With r2SCAN meta-GGA, we obtain for a Ga atom (bonded to 4 O; to 5 O without the defect; 2.47 Å from the defect) at interstitial H (charge -1; as H on metal; nearest metals In at 1.8 Å, Ga at 2.5 Å, Ga at 2.8 Å, Ga at 2.9 Å and Ga at 3.0 Å) in amorphous In-Ga oxide (In:Ga = 2:1) (remark: not checked against measurements; a learned potential made the glass; usually not the lowest form at this charge; includes a lasting rearrangement of the glass; without the cell's charged background, about 0.2 eV higher per unit of positive charge; with the core hole its sign may differ) a Ga 1s XPS binding energy shift (initial-state approximation) referenced to the mean of all Ga sites in the defect-free film of 0.19 eV and a defect-induced initial-state shift in the Ga 1s binding energy of the same atom of 0.14 eV.